First-principles data

rhombohedral Ge3Si7 in #160, neutral silicon-on-germanium antisite defect (next to 4 Ge), 40-atom simulation cell, Si-rich chemical potentials; PBEsol; formation energy E_f 0.0 eV
A15 V3Si in Pm-3n, neutral Si-on-V antisite, 32-atom cell, Si-rich; PBEsol; formation energy E_f -0.9 eV
tetragonal Ge2Si5C in #82, neutral germanium-on-silicon antisite defect (next to 1 C), pure-element reservoirs, 32-atom supercell; r2SCAN; formation energy E_f 0.3 eV
trigonal WTaSe2Te2 in #156, neutral native tellurium interstitial, pure-element reservoirs, 24-atom supercell; rev-vdW-DF2 (remark: doubtful: the cells may differ in a second way, such as a distortion that only some of them made, so their differences needn't come from the stated change); formation energy E_f 2.7 eV
trigonal SnTiSe4 in #164, neutral selenium vacancy (next to 3 Ti), pure-element reservoirs, 24-atom supercell; PBE+D3(BJ); formation energy E_f 2.6 eV
monoclinic ZnMgO2 in #12, neutral magnesium vacancy, pure-element reservoirs, 48-atom supercell; PBEsol; formation energy E_f 7.2 eV
trigonal Mo2SSe3 in #156, neutral sulfur vacancy, pure-element reservoirs, 24-atom supercell; MACE-MPA-0+D3(BJ) (machine-learned potential); formation energy E_f 3.3 eV
cubic TiHf3N4 in #221, neutral hydrogen interstitial defect, pure-element reservoirs, 32-atom supercell; PBE; formation energy E_f 1.6 eV
half-Heusler MnIrSb, neutral iridium vacancy, pure-element reservoirs, 24-atom supercell; RPBE (remark: doubtful: it includes the strain energy of another functional's geometry); formation energy E_f 0.7 eV
monoclinic Sc3Y2N5 in #12, neutral yttrium-on-scandium antisite defect (site 1 of 2), pure-element reservoirs, 30-atom supercell; SevenNet-0 (machine-learned potential); formation energy E_f 0.6 eV
triclinic CsSb2Se4 in #2, neutral selenium-on-antimony antisite defect (3-fold site), pure-element reservoirs, 28-atom supercell; PBEsol (remark: doubtful); formation energy E_f 1.3 eV
hexagonal SnTaS2 in #194, neutral tantalum vacancy, pure-element reservoirs, 32-atom supercell; PW91 (remark: doubtful: it includes the strain energy of another functional's geometry); formation energy E_f 4.5 eV
triclinic GeSi2 in #2, neutral silicon vacancy (site 3 of 4), 24-atom simulation cell, Ge-rich chemical potentials; PBE; formation energy E_f 2.2 eV
GaAl3N4 in P-43m, neutral N vacancy, 32-atom cell, from the pure elements; PET-OMat-S (machine-learned potential); formation energy E_f 3.9 eV
Ga2TeSe, neutral selenium-on-gallium antisite defect (next to 1 Ga and 3 Te) in a sheet, pure-element reservoirs, 64-atom supercell; r2SCAN (remark: doubtful: it includes the strain energy of another functional's geometry); formation energy E_f 2.6 eV
tetragonal Ga2PSb in #115, neutral phosphorus-on-antimony antisite defect, referenced to the elemental phases, 32 atoms per supercell, biaxial ε∥ = +1% in (001); PBEsol; formation energy E_f -0.6 eV
Ti3MoSi8 in Imm2, neutral Ti vacancy (site 2 of 2), 36-atom cell, from the pure elements; PBE; formation energy E_f 2.1 eV
monoclinic NbTaO5 in #6, neutral niobium vacancy, pure-element reservoirs, 28-atom supercell; optB88-vdW (remark: doubtful: it includes the strain energy of another functional's geometry); formation energy E_f 15.1 eV
monoclinic Ti3Se2O4 in #5, neutral oxygen vacancy (site 2 of 3), pure-element reservoirs, 27-atom supercell; SevenNet-0 (machine-learned potential); formation energy E_f 6.2 eV
trigonal W4S7Se in #156, neutral sulfur-on-selenium antisite defect, pure-element reservoirs, 48-atom supercell; r2SCAN+D3(BJ) (remark: doubtful: it includes the strain energy of another functional's geometry); formation energy E_f -0.7 eV
orthorhombic Sn3GeO8 in #71, neutral oxygen vacancy (site 3 of 3), pure-element reservoirs, 24-atom supercell; PBE; formation energy E_f 3.7 eV
YScAlN3 in C2/m, neutral Sc vacancy (site 1 of 2), 36-atom cell, from the pure elements; PBE; formation energy E_f 7.8 eV
monoclinic NbTi4N5 in #12, neutral nitrogen vacancy (next to 2 Nb and 4 Ti), pure-element reservoirs, 30-atom supercell; rev-vdW-DF2 (remark: doubtful: it includes the strain energy of another functional's geometry); formation energy E_f 2.7 eV
layered CoLiO2 in #166, neutral cobalt vacancy, pure-element reservoirs, 28-atom supercell; r2SCAN+rVV10 (remark: doubtful: it includes the strain energy of another functional's geometry); formation energy E_f 4.0 eV
tetragonal NbP in #109, neutral phosphorus vacancy, 36-atom supercell at +1% equibiaxial strain parallel to (001), P-rich growth conditions; r2SCAN (remark: doubtful); formation energy E_f 4.3 eV
C54 TiSi2, neutral silicon vacancy, 36-atom simulation cell, Si-rich chemical potentials; PBE; formation energy E_f 2.5 eV
triclinic Si6Ge3CSn2 in #1, neutral germanium vacancy (next to 1 C), pure-element reservoirs, 36-atom supercell; MACE-MPA-0 (machine-learned potential); formation energy E_f 0.8 eV
tetragonal ZnSe in #119, neutral hydrogen interstitial defect, 32-atom supercell at +1.2% equibiaxial strain parallel to (001), Se-rich growth conditions; r2SCAN+D3(BJ) (remark: doubtful: it includes the strain energy of another functional's geometry); formation energy E_f 2.3 eV
orthorhombic ReVMo2S8 in #25, neutral molybdenum vacancy (site 2 of 2), pure-element reservoirs, 24-atom supercell; LDA (remark: doubtful: it includes the strain energy of another functional's geometry); formation energy E_f 6.0 eV
cubic Ga4As3N in #215, neutral arsenic-on-gallium antisite defect, pure-element reservoirs, 32-atom supercell; AM05 (remark: doubtful: it includes the strain energy of another functional's geometry); formation energy E_f 1.0 eV
monoclinic Al3GaAs4 in #10, neutral aluminum-on-gallium antisite defect, pure-element reservoirs, 32-atom supercell; PBE; formation energy E_f -0.6 eV
tetragonal Cd2SSe in #115, neutral sulfur-on-selenium antisite defect, pure-element reservoirs, 32-atom supercell; r2SCAN; formation energy E_f -0.1 eV